DFT results

Calculations on a (100)-oriented WRh2Co surface in Ama2 (8.5 Å film) with DFT (r2SCAN) yield a density of states within about 0.2 eV of the Fermi level of 0.616 states/eV per atom, a spin polarisation near the Fermi level of -28.59 % and a largest spin moment on one atom of 1.543 μB. Calculations on O substituting for N (next to 3 Mg, 2 Ta and 1 Ti) in Mg4Ta3TiN8 in R-3m (1 in 16) with OFR2 yield a density of states within about 0.4 eV of the Fermi level of 0.291 states/eV per atom. Calculations on BaAg4As2 in P4_2/mnm with HISS yield a density of states within about 0.4 eV of the Fermi level of 0.125 states/eV per atom. Calculations on MgV4AlC2 in P-6m2 with DFT (PBEsol) yield a bulk modulus of 147 GPa. Calculations on a (100)-oriented Pt4Pd4Bi surface in I4/mmm (12.7 Å film) with r2SCAN+SOC (remark: doubtful: it includes the strain energy of another functional's geometry) yield a surface energy of 1.69 J/m². Calculations on Bi-site Zn in mullite-type Bi2Al4O9 (1 in 4) with DFT (PBEsol) yield a calculated widest gap near the Fermi level of 3.058 eV and a calculated gap between filled and empty levels of 0.000 eV. With hybrid DFT (HSE06), we obtain for a neutral Ti vacancy in TiNb2Pt in P42/mmc (32-atom cell) a density of states within about 0.4 eV of the Fermi level of 0.602 states/eV per atom. With HSE12s, we obtain for a slab model of the (0001) surface of MoRu2 (about 13 Å thick, with Co for the outermost Ru) (remark: doubtful) a work function of 3.60 eV.